Crystal & Space group & System & Functional & Remark & Surface energy [J/m2] \\
\hline
(010) orthorhombic LiAl$_{2}$SbTe$_{2}$ surface & Cmc2$_{1}$ & - & r2SCAN+rVV10 & - & 0.25 \\
(10$\bar{1}$2) trigonal Co$_{3}$BeAl$_{2}$ surface & P$\bar{3}$m1 & no spin & r²SCAN & - & 2.69 \\
(210) A15 Nb$_{3}$In surface & - & - & r²SCAN & - & 1.95 \\
PtIr2O6 & P42/mnm & (210) surface & r²SCAN & - & 1.86 \\
(211) cubic Ca$_{4}$Ir$_{7}$As$_{6}$ surface & Im$\bar{3}$m & - & r²SCAN & - & 1.17 \\
(112) orthorhombic Y$_{2}$Zn surface & Pnma & - & r²SCAN & - & 1.23 \\
(20$\bar{2}$1) WC-type molybdenum phosphide surface & - & - & r²SCAN & - & 2.26 \\
(11$\bar{2}$2) trigonal MgAs$_{2}$O$_{6}$ surface & P$\bar{3}$1m & - & PBEsol & - & 1.06 \\
(111) spinel CuRh$_{2}$S$_{4}$ surface & - & - & r²SCAN & - & 0.97 \\
(101) tetragonal Li$_{4}$RhH$_{5}$ surface & I4/m & - & r²SCAN & - & 0.45 \\
(210) beta-silver gallium oxide surface & - & - & r²SCAN & - & 1.02 \\
(110) cubic TiSi$_{15}$C$_{16}$ surface & I$\bar{4}$3m & - & r²SCAN & - & 2.92 \\
(0001) rhombohedral YOsIr surface & R$\bar{3}$m & - & r²SCAN & - & 2.11 \\
NbV3O10 & P21 & (001) surface & r²SCAN & - & 0.45 \\
FeW4(N2)2(N3)22Br & P1 & (1-20) surface & r2SCAN+rVV10 & perhaps lowered by a distortion & 0.41 \\
(10$\bar{1}$) monoclinic V$_{7}$Mn$_{6}$Fe$_{2}$ surface & P2/m & - & r²SCAN & - & 2.14 \\
perovskite CsCaH3 & Pm-3m & (100) surface & r2SCAN+rVV10 & - & 0.43 \\
(11$\bar{2}$1) hexagonal Sr$_{3}$RhPt$_{2}$Sn$_{3}$ surface & P$\bar{6}$2m & - & r²SCAN & - & 0.78 \\
(0001) trigonal AgHf$_{3}$Ti$_{6}$S$_{18}$ surface & P$\bar{3}$m1 & - & r²SCAN & - & 0.12 \\
(111) cubic ZnTa$_{2}$N$_{4}$ surface & Fd$\bar{3}$m & - & r²SCAN & - & 1.74 \\
(111) cubic Y$_{2}$Ir surface & Fm$\bar{3}$m & - & r²SCAN & - & 0.91 \\
tetragonal lithium calcium phosphate (LiCaPO$_{4}$) & I$\bar{4}$ & (100) facet & r²SCAN & - & 0.69 \\
(011) orthorhombic Be$_{2}$GaSi$_{2}$N$_{5}$ surface & C222$_{1}$ & - & r²SCAN & - & 2.47 \\
Ba2PbCeO6 & No. 14 & (100) surface plane & r²SCAN & - & 0.97 \\